monoclinic ZrTe₂S₆ [C2/m] / TM (remark: doubtful: it includes the strain energy of another functional's geometry) / formation energy -0.5 eV per atom
cubic Y₃SnSb₄ [Pm3̄m] / r²SCAN (remark: doubtful: the cell and its end members may not have kept one structure) / energy of mixing from SnSb and YSb in the Fm-3m structure 69.27 meV/atom
orthorhombic Ga₃BP₄ [Pmm2] / GFN1-xTB (tight binding) / bulk modulus 81 GPa
rhombohedral ordered Ge₀.₄Sn₀.₆ [R3m], +4.5% biaxial strain in the (0001) plane / GGA-PBEsol / volume 32 Å³ per atom
SrRh2B2N [I4/mmm], at 10 GPa / r²SCAN (remark: without LO-TO splitting) / highest zone-center phonon 1238 cm⁻¹
rhombohedral LaFBrI [R3m] / LAK (remark: doubtful) / hole mass (harmonic mean over directions) 0.945 m_e
rhombohedral AgSn₃ [R3̄m] / r²SCAN / density of states within about 0.2 eV of the Fermi level 0.484 states/eV per atom / mean Fermi velocity 10.66 10⁵ m/s
W3NbSi8 [P4/mmm] / HSE / density of states within about 0.4 eV of the Fermi level 0.152 states/eV per atom